First-principles data

| crystal | theory | remark | result |
|---|---|---|---|
| relaxed (1 2 1) fault (1/2[1 -1 1] APB → R ≈ [0.62 -0.62 0.62]) in the CsCl-type phase of OsAl | r2SCAN | it slid to another displacement vector as it relaxed | excess volume per area, ΔV/A 0.08 angstrom; shortest Al–Al interatomic distance 2.59 angstrom; d_min(Al-Os) 2.50 angstrom; shortest Os–Os interatomic distance 2.48 angstrom |
| Al-rich (1 0 0) antiphase boundary with displacement vector 1/2[1 -1 1] in CsCl-type RuAl | r2SCAN | - | excess volume per area (against the perfect crystal with as many atoms) -0.10 Å; shortest Al–Al interatomic distance 2.69 angstrom; d_min(Al-Ru) 2.48 angstrom; shortest Ru–Ru interatomic distance 2.98 angstrom |
| 45.0°/[110] asymmetric tilt boundary joining the (-2 2 7) plane of one grain to the (-5 5 3) plane of the other in CsCl-type NiAl | r2SCAN | - | excess volume per area, ΔV/A 0.35 angstrom; shortest Al–Al interatomic distance 2.58 angstrom; d_min(Al-Ni) 2.26 angstrom; shortest Ni–Ni interatomic distance 2.34 angstrom |
| asymmetric 48.9° grain boundary (1 -4 0)/(-10 -2 7) (Σ51) in fcc Ir | r2SCAN | - | excess volume per area, ΔV/A 0.40 angstrom; shortest Ir–Ir interatomic distance 2.33 angstrom |
| asymmetric 24.2° tilt grain boundary about [0001], (8 -9 1 0)/(2 -1 -1 0) in hcp Ru | r2SCAN | - | excess volume per area, ΔV/A 0.34 angstrom; shortest Ru–Ru interatomic distance 2.21 angstrom |
| antiphase boundary on (0 1 1) with displacement vector 1/2[1 0 0] in fluorite NiSi2 | r2SCAN | - | excess volume per area, ΔV/A 0.10 angstrom; shortest Si–Si interatomic distance 2.41 angstrom; d_min(Si-Ni) 2.31 angstrom; shortest Ni–Ni interatomic distance 2.61 angstrom |
| the asymmetric 33.6° grain boundary (-2 -13 5)/(-3 -3 2) (Σ33) in L12 Al3Sc | r2SCAN | a lower structure may exist | excess volume per area, ΔV/A 0.52 angstrom; shortest Al–Al interatomic distance 2.44 angstrom; d_min(Al-Sc) 2.66 angstrom; shortest Sc–Sc interatomic distance 3.16 angstrom |
| asymmetric 41.0° grain boundary (1 -11 7)/(3 -3 1) (Σ57) in bcc Mo | r2SCAN | - | excess volume per area, ΔV/A 0.23 angstrom; shortest Mo–Mo interatomic distance 2.40 angstrom |
| the asymmetric 61.9° grain boundary (1 -5 5)/(-7 -1 1) (Σ17) in CsCl-type IrAl | r2SCAN | - | excess volume per area, ΔV/A 0.56 angstrom; shortest Al–Al interatomic distance 2.66 angstrom; d_min(Al-Ir) 2.42 angstrom; shortest Ir–Ir interatomic distance 2.54 angstrom |
| (-6 6 5)/(-7 7 1) asymmetric tilt boundary of fcc copper with a 24.7° rotation around the common [110] axis | r2SCAN | a lower structure may exist; may depend on the cell's size | excess volume per area, ΔV/A 0.30 angstrom; shortest Cu–Cu interatomic distance 2.34 angstrom |